{"compound": "hexagonal TaSiC2", "space_group": "P63mc", "system": "12 GPa", "method": "PBE", "ΔV/V [%]": -5.290}
{"compound": "ZrWAg2S4", "space_group": "P3m1", "system": "at 0.5 GPa", "method": "PBE+D3(BJ)", "ΔV/V [%]": -0.606}
{"compound": "hexagonal close-packed zinc", "system": "8 GPa", "method": "PBEsol", "ΔV/V [%]": -7.125}
{"compound": "hexagonal AlB3N4", "space_group": "P-6m2", "system": "2 GPa", "method": "rev-vdW-DF2", "ΔV/V [%]": -8.045}
{"compound": "rhombohedral Zn3InAlO6", "space_group": "R3m", "system": "2.5 GPa", "method": "PBEsol", "ΔV/V [%]": -1.670}
{"compound": "hexagonal potassium iodide", "space_group": "P63/mmc", "system": "1 GPa", "method": "PBE", "ΔV/V [%]": -7.577}
{"compound": "Ge2SiC", "space_group": "P3m1", "system": "at 1 GPa", "method": "rev-vdW-DF2", "ΔV/V [%]": -1.780}
{"compound": "tetragonal PbSnO2Se", "space_group": "I4mm", "system": "3 GPa", "method": "PBEsol", "ΔV/V [%]": -4.423}